{"formula": "Pb2KPCl2", "sg": "P-6m2, no. 187", "case": "at 2 GPa", "xc": "PBEsol", "mean atomic volume [A^3/atom]": 26.6}
{"formula": "MnSbPO5", "sg": "C2/m, no. 12", "xc": "PBE+U", "ΔH_f [eV atom⁻¹]": -2.27}
{"formula": "CoCl2 (cobalt chloride)", "case": "free-standing 2D crystal", "xc": "PW91", "remark": "without LO-TO splitting", "maximum zone-center phonon frequency (no LO-TO splitting) [1/cm]": 252}
{"formula": "zinc-blende SnC", "xc": "PBE", "ν_VRH": 0.197, "empirically predicted hardness H_V [GPa]": 13.17, "polycrystalline longitudinal sound velocity [km s⁻¹]": 5.978, "transverse sound velocity v_t of the polycrystalline aggregate [km s⁻¹]": 3.672, "elastic-constant Debye temperature T_D [K]": 471.4}
{"formula": "HfSnO4", "sg": "Cmmm", "xc": "r2SCAN", "calculated band gap [eV]": 3.03}
{"formula": "Li6NBr3", "sg": "I4/m, no. 87", "case": "-4.5% uniaxial strain along [100]", "xc": "r2SCAN", "average electron effective mass [m0]": 0.36}
{"formula": "Sr2HfPbO6 (strontium hafnium lead oxide)", "sg": "Fm-3m, no. 225", "xc": "r2SCAN", "C44 [GPa]": 67.69, "ν_VRH": 0.276, "polycrystalline longitudinal sound velocity [km s⁻¹]": 5.886, "transverse sound velocity v_t of the polycrystalline aggregate [km s⁻¹]": 3.276, "elastic-constant Debye temperature T_D [K]": 445.5}
{"formula": "SiC", "sg": "Pmm2", "case": "+4.5% biaxial strain in the (100) plane", "xc": "SevenNet-0 (machine-learned potential)", "remark": "doubtful: it relaxed to a cell whose proportions differ from the given one's by over 8%", "elastic strain energy [meV per atom]": 37.19, "average in-plane stress (σ_xx + σ_yy)/2 (tensile > 0) [GPa]": 12.02}